Computed values

| compound | system | method | remark | molecular adsorption energy (negative if bound) [eV] |
|---|---|---|---|---|
| HfO₂(1̄11) (monoclinic, hydroxylated, terminal OH 2.3/nm², bridging OH 2.3/nm²) | MoO2Cl2 adsorbed on a full inhibitor layer of butanethiol (bound by BuSH + OH* → C4H9S* + H2O; 3.8 per nm²), less one molecule per cell,, supercell area of 1.31 nm² | optB88-vdW//r2SCAN+rVV10 | not checked against measurements | -1.86 |
| bare tungsten(110) | dimethylbis(methylcyclopentadienyl)hafnium adsorbed on a full inhibitor layer of butanethiol (bound by BuSH → C4H9S* + ½ H2; 6.1 per nm²), supercell area of 1.48 nm² | rev-vdW-DF2//r2SCAN+rVV10 | not checked against measurements | -0.43 |
| Cl/NH-terminated β-Si₃N₄(0001) (6.0 Cl nm⁻², 6.0 NH nm⁻²) | tetrakis(dimethylamido)hafnium adsorbed, supercell area of 1.50 nm² | HSE06-D3(BJ)//r2SCAN+rVV10 | not checked against measurements | -0.69 |
| a-SiO₂ (4.1 Si-CH₃/nm²) | bis(ethylbenzene)molybdenum adsorbed, supercell area of 1.45 nm² | HSE06-D3(BJ)//r2SCAN+rVV10 | not checked against measurements; one patch of a glass that a learned potential made; the slab may have a lower form | -0.82 |